Computed values

According to HSE06, a Cd2PbSeTe2(010) slab (Cm, No. 8) (11.3 Å slab) has a surface energy γ of 0.2 J/m^2. According to r2SCAN, an AlGa3N2P2(11-20) slab (R3m, No. 160) (7.0 Å slab) has a surface energy γ of 0.6 J/m^2. At the BLYP level, a ZrCuP2(100) slab (P4/nmm, No. 129) (8.9 Å slab) (remark: doubtful: it includes the strain energy of another functional's geometry) shows a surface energy γ of 1.0 J/m^2. According to PET-OMat-S (machine-learned potential), a RhSrGe3(100) slab (I4mm, No. 107) (8.8 Å slab) has a surface energy γ of 0.7 J/m^2. At the HSE06 level, a Ga3Co4Ge(110) slab (P4/mmm, No. 123) (8.0 Å slab) (remark: doubtful: it includes the strain energy of another functional's geometry) shows a surface energy γ of 1.0 J/m^2. According to PET-OMat-S (machine-learned potential), a RhSc3(110) slab (Pnma, No. 62) (7.8 Å slab) has a surface energy γ of 1.1 J/m^2. According to LDA, an Al5Ga4Zn(110) slab (P2/m, No. 10) (8.1 Å slab) (remark: doubtful: it includes the strain energy of another functional's geometry) has a surface energy γ of 0.8 J/m^2. At the MACE-MPA-0 (machine-learned potential) level, a SnPd6Te2(100) slab (I4mm, No. 107) (6.0 Å slab) shows a surface energy γ of 0.9 J/m^2.